First-principles data

formula  space group  case  functional  ΔE<sub>f</sub> [eV per atom]  experiment
CsCuSe  Cmce, #64  -  r2SCAN+rVV10  -0.80  -
ThPt2Cu  R-3m  -  r2SCAN meta-GGA  -0.84  -
Hf2I3Br  P21/m  -  r2SCAN+rVV10  -0.94  -
cobaltous oxide  P6<sub>3</sub>/mmc, #194  -  r2SCAN+U  -1.21  CoO (Fm-3m): formation enthalpy = -237.9 kJ/mol
Nd<sub>2</sub>O<sub>2</sub>(O<sub>2</sub>)  C2/m, #12  -  r2SCAN meta-GGA  -3.09  -
Ba<sub>2</sub>RhN<sub>2</sub>  I4/mmm, #139  -  r2SCAN meta-GGA  -0.53  -
Cu<sub>4</sub>ScCl<sub>7</sub>  F-43m, #216  no spin  r2SCAN+U  -1.16  -
ScRhAs  P-62m, #189  -  r2SCAN meta-GGA  -1.21  -
Sc<sub>3</sub>BN  Cmcm, #63  -  r2SCAN meta-GGA  -1.02  -
Y<sub>2</sub>HfO<sub>5</sub>  C2/c, #15  -  HSE06 hybrid DFT  -3.65  -
Hf<sub>4</sub>GaP  P4/mcc, #124  -  r2SCAN meta-GGA  -0.79  -
spinel SnGe<sub>2</sub>N<sub>4</sub>  -  -  r2SCAN meta-GGA  0.03  -